DFT results

α-quartz SiO₂(0001) slab at a geminal hydroxyl coverage of 9.7 OH/nm², etch step (*O)2SiF2 + NH3(g) → (*O)SiF2(NH2) + *OH (NH3 breaking the Si-O back bond), 1.44 nm² slab model
functional: r2SCAN+rVV10
Si-N distance at the transition state (a bond that the reaction forms): 1.79 Å
O-H distance at the transition state (a bond that the reaction forms): 1.84 Å
scissile N–H bond length in the transition structure: 1.03 Å
scissile Si–O bond length in the transition structure: 2.72 Å

bare TiN(100), reaction SiMe3(NEt2) → SiMe3* + NEt2* (SiMe3(NEt2) = (diethylamino)trimethylsilane), 1.16 nm² cell
functional: r2SCAN+rVV10
dTS(Si–N) of the bond cleaved in the reaction: 1.99 Å
lower bound for the imaginary normal-mode frequency of the first-order saddle point: 127 1/cm

bare (110) face of tungsten, reaction SiMe2(nBu)(NMe2) → SiMe2(nBu)* + NMe2* (SiMe2(nBu)(NMe2) = butyl(dimethylamino)dimethylsilane), slab cell with a surface area of 1.13 nm²
functional: r2SCAN+rVV10
remark: crowded by its periodic images
dTS(Si–N) of the bond cleaved in the reaction: 2.18 Å
lower bound for the imaginary normal-mode frequency of the first-order saddle point: 80 1/cm